Computed values

Cs₂SrMg₂S₄ (space group C2/m); GGA-PBEsol; B0 27 GPa
ScInN₂ (space group I4₁/amd); PET-OMAD-S+D3(BJ) (machine-learned potential); B0 192 GPa
HfNb₃CN₃ (space group Pm-3m); PET-OMAD-S (machine-learned potential); B0 279 GPa
Cd4PbS5 (space group I4/mmm); PET-MAD-S 1.6 (machine-learned potential); B0 70 GPa
PbGe₇ (space group I-42m); PET-OMat-S (machine-learned potential); B0 50 GPa
TaNbGe₂Si₂ (space group C2/m); GGA-PBEsol; B0 173 GPa
Ta₂Fe₃Ni (space group R-3m); PET-OMat-S (machine-learned potential); B0 181 GPa
BaSrZn₂Sn₂ (space group P-3m1); HSE; B0 39 GPa
RuP4 (space group C2221); GGA-PBEsol; B0 164 GPa
SnSi₅C₆ (space group C222); r²SCAN; B0 209 GPa
Cr₂GaB (space group P6₃/mmc); GGA-PBEsol; B0 192 GPa
Y2ZnSi (space group Amm2); PET-MAD-S 1.6 (machine-learned potential); B0 64 GPa
NiSnGe (space group F-43m); optPBE-vdW; B0 86 GPa
Zr₂NTe (space group P6₃/mmc); PET-MAD-S 1.6 (machine-learned potential); B0 134 GPa
W₃Ir (space group Pm-3n); optB88-vdW; B0 318 GPa
TaRhAu₂ (space group P4/mmm); GGA-PBEsol; B0 231 GPa
GeBi₂Te₄ (space group R3m); LDA; B0 35 GPa
YNiCdSi₂ (space group I-4m2); MACE-MPA-0 (machine-learned potential); B0 103 GPa
Mn₂CdSi (space group P4/mmm); GGA-PBEsol; B0 147 GPa
Ti2Pt2Ag2InAl (space group P-4m2); GGA-PBEsol; B0 160 GPa
AlInSiS (space group Cc); GGA-PBEsol; B0 60 GPa
MnCoB (space group Ima2); SevenNet-0 (machine-learned potential); B0 193 GPa
Rb₂YScSe₂S₂ (space group P2/m); SevenNet-0 (machine-learned potential); B0 40 GPa
MgBe₂ZnS₄ (space group P-42m); PET-OMat-S (machine-learned potential); B0 74 GPa